Computed values

Within HSE06 on r²SCAN geometries, InAlP2 (P-4m2) with Ge on 12.5% of the In sites (1.4×10²¹ cm⁻³) (ordered alloy, periodic array of neutral dopants, at the undoped r2SCAN lattice, no spin-orbit coupling) (remark: not checked against measurements) is found to have a calculated mean energy of the majority-spin Ge s level in the gap (above the valence band edge) of 1.81 eV, a calculated bottom of the majority-spin Ge s level in the gap (above the valence band edge) of 1.65 eV, a calculated top of the majority-spin Ge s level in the gap (above the valence band edge) of 1.91 eV, a filling of the majority-spin Ge s level in the gap of 100 % and a share on Ge of the majority-spin Ge s level in the gap of 29 %.